Calculated properties

## AuRhMg (space group Cm, no. 8)
r²SCAN results
mean interband ε2 from 800 to 2500 nm: 38

## Mn2Ge (space group I4/mmm, no. 139)
r²SCAN results
mean interband ε2 from 800 to 2500 nm: 38